1. reaction RuCp2* + O* → Ru(cyclo[CCHCHCHCH])(Cp)* + OH* on Ru(10-15): RPBE//rev-vdW-DF2 (remark: a lower minimum lies just before the saddle) ΔE‡ from the separately adsorbed reactants 1.23 eV
2. the reactant complex of the gas-phase ligand exchange Ru(Me-amd)2(CO)2 + SiH2Cl2 → Ru(Me-amd)Cl(CO)2 + SiH2ClN(C(CH3)(NCH3))(CH3), singlet; Me-amd: N,N'-dimethylacetamidinate: ωB97X-D3(BJ) distance between the Si and N atoms that become bonded in the reaction 1.89 Å, Si-N MBO (bond formed on reaction) 0.79
3. amorphous mixed oxide of indium, gallium and zinc in the atomic proportions 4:2:3, O atom (neighbours In at 2.10 Å (which has 6 O), In at 2.11 Å (6 O), In at 2.17 Å (6 O), Zn at 2.34 Å (5 O)), pristine, quenched model 2, 1 eV broadening, energies calibrated against the measured ZnO peak: LAK with a full core hole on r2SCAN geometries (remark: such values missed their lab check; a learned potential made the glass) rising-edge energy at 0.25 Mb in the O K-edge absorption spectrum 531.34 eV, centre of gravity of the oxygen K-edge X-ray absorption spectrum over 528–548 eV 538.30 eV, 1st peak energy in O K-XANES (of 2 peaks) 533.2 eV, energy of the 2nd of 2 maxima in the oxygen K-edge X-ray absorption spectrum 539.0 eV
4. gas-phase reaction InH2(NiPr2) → InH2(NHiPr) + propene: ωB97M-V//PBE0-D3(BJ) (remark: not checked against measurements) ΔH‡ (298 K), one step 263.1 kJ mol⁻¹, ΔG^‡ for one step at 298 K, 1 bar 261 kJ mol⁻¹, ΔG^‡ for one step at 500 K, 1 bar 260 kJ mol⁻¹, ΔG^‡ for one step at 700 K, 1 bar 260 kJ mol⁻¹
5. single Zr atom on freestanding 1T-PtSe<sub>2</sub> monolayer with one Se vacancy in the top Se layer: r2SCAN+rVV10 (remark: not checked against measurements; may not be converged; assumes that the spin changes freely; leaving the opening costs more) penetration barrier from above, relative to the landing site 3.64 eV, activation energy for passing through the sheet from below, starting from the landing site 0.18 eV
6. IGZO (InGaZnO<sub>4</sub>) in P2/m, Pt<sub>Ga</sub>, ordered cation arrangement, most stable geometry at each charge q: DD-r2SCAN (remark: not checked against measurements) relaxation volume for q = -1, E<sub>F</sub> at the VBM 7.5 Å^3, charge-state -1 relaxation volume, Fermi level pinned to the conduction band edge 3.8 Å^3, linear strain dependence of the formation energy under in-plane biaxial tension on (001), defect charge -1, Fermi level pinned at the valence band edge -212 meV/%, strain sensitivity of the charged-state formation energy at the VBM, q = -1, uniaxial tensile stress along [100], signed per unit tensile strain 15 meV/%
7. clean Si(001)-(2×1) surface, reaction GeH4(g) → GeH3* + H* (dissociative adsorption) at the two atoms of one dimer (bare Ge and bare Ge), surface supercell of 2.36 nm²: transition-state theory on RPBE//r2SCAN+rVV10 (remark: r2SCAN+rVV10 missed its lab check on barriers) lg(r/s⁻¹) per free surface site, gas → TS, 1 Torr, 400 °C -2.2, lg(r/s⁻¹) per free surface site, gas → TS, 1 Torr, 600 °C -0.9, lg(r/s⁻¹) per free surface site, gas → TS, 1 Torr, 800 °C -0.1, lg(r/s⁻¹) per free surface site, gas → TS, 1 Torr, 1000 °C 0.5
8. a free-standing (011) film of 8 cation layers cut from polar orthorhombic (Pca21) Hf0.5Zr0.5O2, polar axis c, Hf and Zr in alternate planes, with 3 × (O replaced by NH) on each face per 37 Å² cell: LDA on r2SCAN+rVV10 geometries (remark: not checked against measurements) energy of the uncleaved crystal above the bulk monoclinic phase (space group P21/c) 43.3 meV per cation
9. hafnon (hafnium silicate), H<sub>i</sub>, charge 0, spin 1/2, about C2 symmetry, nucleus: Hf with 8 O at 2.11 to 2.29 Å, 2.87 Å from the atom with the most spin, mean of 2 alike: DD-PBE0 on HSE06 geometries (remark: this charge is never the stable one; the isotropic part lacks core polarization) A<sub>iso</sub>(¹⁷⁷Hf) -3.25 MHz, axial part (A∥ − A<sub>iso</sub>)/2 of the ¹⁷⁷Hf hyperfine tensor -0.07 MHz
10. Co native oxide surface model: wurtzite CoO(0001), 5.7 OH/nm², all bridging, reaction O-H* + Hf(OiPr)4 → O-Hf(OiPr)3* + iPrOH (Hf(OiPr)4 = tetraisopropoxohafnium), supercell area of 1.40 nm²: r2SCAN+rVV10 (remark: this method missed its lab check on barriers; includes a rearrangement of the surface) activation energy from the adsorbed state 0.50 eV
11. Nb<sub>4</sub>CoP in P4/mcc, r2SCAN lattice parameters and atomic positions: r2SCAN + spin-orbit coupling areal ballistic conductance for transport normal to the (001) plane 0.362 ×10¹⁵ S/m², areal ballistic conductance for transport normal to the (100) plane 0.320 ×10¹⁵ S/m², areal ballistic conductance for transport normal to the (110) plane 0.331 ×10¹⁵ S/m², areal ballistic conductance for transport normal to the (101) plane 0.358 ×10¹⁵ S/m², areal ballistic conductance for transport normal to the (111) plane 0.355 ×10¹⁵ S/m²
12. ordered ZnSe<sub>0.25</sub>S<sub>0.75</sub> in P-43m, As<sub>Se</sub>, alloy with an ordered atomic arrangement: r2SCAN (remark: the spin is unsure) unpaired electron number in the q = 0 state 1, unpaired electron number in the q = -1 state 0.0
13. clean W(110), reaction WCl5 → WCl5* (between the inhibitors) at a full inhibitor layer of butanethiol (bound by BuSH → C4H9* + S* + ½ H2; 2.7 per nm²), supercell area of 1.48 nm²: r2SCAN+rVV10 (remark: not checked against measurements; the inhibitors move aside, over an unknown barrier) energy change of reaction from isolated reactants to adsorbed products -2.31 eV
14. clean Mo(110), Cl atom (bonded to 3 Mo of the surface) of the adsorbed product of the step SiH2Cl2 → SiH2Cl* + Cl*, surface coverage 0.89 nm⁻²: r2SCAN on r2SCAN+rVV10 geometries (remark: the product may have lower forms) Bader effective charge of chlorine in the ground state -0.64 e, Bader charge of Cl with the core hole (hole charge included) -0.11 e, gain in QTAIM electron population of the adsorbate due to the core hole (exaggerates the charge transfer) 0.52
15. Si(OCH<sub>3</sub>)<sub>3</sub>(CH<sub>2</sub>CHCH<sub>3</sub>)···Si(OH)(OSiH<sub>3</sub>)<sub>3</sub> product complex formed from Si(OCH<sub>3</sub>)<sub>3</sub>(CH<sub>2</sub>CH<sub>2</sub>CH<sub>3</sub>) and Si(O)(OSiH<sub>3</sub>)<sub>3</sub> in the gas phase, doublet; second reactant: a molecular model of a non-bridging oxygen, which is an Si-O radical; surface modeled: silica: PBE0-D3(BJ)//ωB97X-D3(BJ) (remark: not checked against measurements) enthalpy minus the summed enthalpies of the isolated reactants, all at 298 K -162.7 kJ mol⁻¹
16. wurtzite AlN with In on 8.33% of the cation sites, (0001) film at +1% biaxial strain, one quasi-random Al44In4N48 cell, single domain: LDA (remark: not checked against measurements) elastic stiffness constant C<sub>11</sub> 359 GPa, elastic stiffness constant C<sub>12</sub> 127 GPa, elastic stiffness constant C<sub>13</sub> 109 GPa, elastic stiffness constant C<sub>33</sub> 334 GPa, elastic stiffness constant C<sub>44</sub> 110 GPa
17. the gas-phase ion-pair formation e⁻ + RuCl → Ru⁺ + Cl⁻ + e⁻: CCSD(T)//ωB97X-D3(BJ) (remark: not checked against measurements; an atom's spin-orbit lowering may be too small) thermochemical threshold at 0 K 7.33 eV
18. gaseous SiHCl2I⁻, doublet, anion of: dichloroiodosilane: ωB97X-D3(BJ) zero point energy (ZPE) 0.319 eV, lowest harmonic wavenumber ν̃_min 75 cm⁻¹, max. harmonic vib. freq. 2183 cm⁻¹
19. CoSi2 in Fm-3m, Re on Si's site: PBEsol + defect scattering theory (remark: not checked against measurements) Δρ<sub>0</sub>/c in the dilute limit 16.4 μΩ cm per at.%
20. bare Cu(111), MoOF4 adsorbed, 0.88 nm² cell: r2SCAN+rVV10 adsorption-induced change in cell dipole moment, positive with the positive end outward -0.20 e Å, work function change upon adsorption 0.43 eV, ZPE correction to the adsorption energy -0.02 eV, entropy change on adsorption (harmonic approximation, 250 °C, 1 bar) -158 J/(mol K)
21. N_O defect in a-In-Zn-O (In/Zn = 1/5), charge +1, as N bonded to an O, with O bonded to Zn at 2.03 Å, Zn at 2.04 Å, Zn at 2.17 Å, and N bonded to Zn at 2.02 Å, Zn at 2.07 Å, Zn at 2.14 Å, In at 2.49 Å: r2SCAN (remark: a learned potential made the glass) d_O-N 1.628 Å, highest harmonic LVM wavenumber of the defect in a rigid host 604 cm⁻¹, Bader charge q<sub>Bader</sub> of that O -0.94 e, Bader charge q<sub>Bader</sub> of that N -0.91 e
22. clean m-HfO<sub>2</sub>(-111), C atom (bonded to H, N and C; one of 2 alike) of intact adsorbed pyridine, surface coverage 0.76 nm⁻²: r2SCAN on r2SCAN+rVV10 geometries Bader effective charge of carbon in the ground state 0.49 e, Bader charge of C with the core hole (hole charge included) -0.72 e, gain in QTAIM electron population of the adsorbate due to the core hole (exaggerates the charge transfer) 0.17, range (max − min) of C 1s shifts over like atoms in the initial-state approximation 0.06 eV
23. Σ19 (331)[1-10] symmetric tilt grain boundary in rock-salt TiC: RPBE (remark: not checked against measurements) grain-boundary energy, γ<sub>GB</sub> 1.728 J/m2
24. reaction O2* → 2 O* on Ir(111) precovered with 1.2 (MeCp) per nm², A = 1.61 nm²: optB88-vdW//rev-vdW-DF2 (remark: not checked against measurements) Δ<sub>r</sub>E for separately adsorbed species -2.23 eV
25. 2H-tungsten diselenide, Cl<sub>Se</sub>, 2H polytype, at the measured lattice, charge +1, atom: Se with 3 W at 2.53 Å and 1 Cl at 3.24 Å, 3.2 Å from the defect: HSE06 ΔSCF on r2SCAN geometries (remark: such values missed their lab check, which had only other elements) Se 3d XPS chemical shift relative to the defect-free host 0.47 eV
26. vapor-phase conversion of TiF<sub>4</sub> and SiH<sub>3</sub> into TiF<sub>3</sub> and SiH<sub>3</sub>F by an abstraction mechanism: ωB97M-V//ωB97X-D3(BJ) Eckart tunnelling correction κ for the highest-energy TS at 100 °C 1, Eckart tunnelling correction κ for the highest-energy TS at 200 °C 1, Eckart tunnelling correction κ for the highest-energy TS at 300 °C 1, Eckart tunnelling correction κ for the highest-energy TS at 400 °C 1
27. aqueous reaction of OH⁻ and N(CH<sub>3</sub>)<sub>4</sub>⁺ with SiF<sub>3</sub>-N(SiH<sub>3</sub>)<sub>2</sub> (a model cluster for Si3N4) that breaks the Si–N bond, 3 additional explicit water molecules, 1 M preassociated etchant, alternative associative pathway, not the lowest path found: PBE0-D3(BJ)/SMD//B3LYP-D4 (remark: this method missed its lab check; rough, as a constrained structure stands in for a saddle; ωB97M-V's Si-N barriers are far below those from measured etch rates) largest free energy barrier at 25 °C measured from the reactants or any preceding minimum 78.6 kJ mol⁻¹
28. atomic F adlayer on the Si-terminated ZrSi<sub>2</sub>(021) surface (c < a < b), A = 0.92 nm²: rev-vdW-DF2 (remark: not checked against measurements; the surface itself rearranges; lies above a mixture of thinner and denser layers in rev-vdW-DF2) average formation energy per adsorbate at a coverage of 8.7 nm⁻², relative to gas-phase F<sub>2</sub> -4.03 eV
29. pristine (100) surface of TiN, reaction MeSH → CH3S* + H* (by C-H scission, with the H going to the surface's N; MeSH = methanethiol), 10 Pa gas pressure, 1.16 nm² cell: transition-state theory on r2SCAN+rVV10 (remark: this method missed its lab check on sticking probabilities; with estimated vibrations) log10 of the prefactor of the reaction from the adsorbed state in s⁻¹ at 250 °C 12.5, log k (base 10, k in s⁻¹) for the surface reaction from the adsorbed state at 250 °C 1.9
30. gaseous OsO3, name: osmium trioxide: ωB97M-V//ωB97X-D3(BJ) vertical ionization potential 11.60 eV
31. amorphous In-Ga-Zn oxide (In:Ga:Zn = 1:3:2), O atom (bonded to 2 Ga and 1 Zn; 2.96 Å from the defect) at an O vacancy holding one H (charge +1; as H on metal; the missing O was bonded to 1 Ga and 3 Zn; nearest metals Ga at 1.7 Å, Zn at 2.1 Å, Zn at 2.1 Å, Zn at 2.3 Å and Ga at 3.0 Å): HSE06 on r2SCAN geometries (remark: such values missed their lab check; a learned potential made the glass) nuclear quadrupole coupling constant C_Q of ¹⁷O 4.80 MHz
32. monoclinic HfO<sub>2</sub> (P21/c) alloyed with Ti at 37.5% of the metal sites, fully relaxed, single Hf<sub>20</sub>Ti<sub>12</sub>O<sub>64</sub> SQS: r2SCAN (remark: not checked against measurements) min(a<sub>pc</sub>, b<sub>pc</sub>, c<sub>pc</sub>) 5.006 Å, second-longest pseudocubic lattice parameter 5.066 Å, long-axis lattice parameter of the pseudocubic cell 5.236 Å